Computed values

AuCu3-type YbSn3
functional: DFT (r2SCAN)
reflectance at 450 nm: 77 %
reflectance at 550 nm: 81 %
reflectance at 633 nm: 78 %
reflectance at 650 nm: 79 %

TaPtCu in P-6m2
functional: DFT (r2SCAN)
reflectance at 450 nm: 54 %
reflectance at 550 nm: 52 %
reflectance at 633 nm: 48 %
reflectance at 650 nm: 48 %

SrYCu2 in Amm2
functional: DFT (r2SCAN)
reflectance at 450 nm: 47 %
reflectance at 550 nm: 58 %
reflectance at 633 nm: 69 %
reflectance at 650 nm: 70 %

Bi3P in R3m
functional: r2SCAN+rVV10
reflectance at 450 nm: 75 %
reflectance at 550 nm: 73 %
reflectance at 633 nm: 68 %
reflectance at 650 nm: 67 %

AgInS2 (AIS) in P3m1
functional: r2SCAN+rVV10
reflectance at 450 nm: 24 %
reflectance at 550 nm: 21 %
reflectance at 633 nm: 21 %
reflectance at 650 nm: 20 %

TiAu9 in C2/m
functional: DFT (r2SCAN)
reflectance at 450 nm: 63 %
reflectance at 550 nm: 70 %
reflectance at 633 nm: 71 %
reflectance at 650 nm: 70 %

MgHfSb in P4/nmm
functional: DFT (r2SCAN)
reflectance at 450 nm: 49 %
reflectance at 550 nm: 46 %
reflectance at 633 nm: 45 %
reflectance at 650 nm: 45 %

La3Bi7 in Cmmm
functional: r2SCAN+rVV10
reflectance at 450 nm: 62 %
reflectance at 550 nm: 59 %
reflectance at 633 nm: 60 %
reflectance at 650 nm: 61 %

PdAuBi6 in R-3
functional: r2SCAN+rVV10
reflectance at 450 nm: 72 %
reflectance at 550 nm: 74 %
reflectance at 633 nm: 74 %
reflectance at 650 nm: 74 %

Ca2Pd3AlSi4 in P-4m2
functional: DFT (r2SCAN)
reflectance at 450 nm: 33 %
reflectance at 550 nm: 50 %
reflectance at 633 nm: 61 %
reflectance at 650 nm: 63 %

MnFeZn2 in Cmmm
functional: DFT (r2SCAN)
reflectance at 450 nm: 48 %
reflectance at 550 nm: 54 %
reflectance at 633 nm: 57 %
reflectance at 650 nm: 57 %

Sc2Pd3Ga2 in C2/m
functional: DFT (r2SCAN)
reflectance at 450 nm: 44 %
reflectance at 550 nm: 47 %
reflectance at 633 nm: 55 %
reflectance at 650 nm: 57 %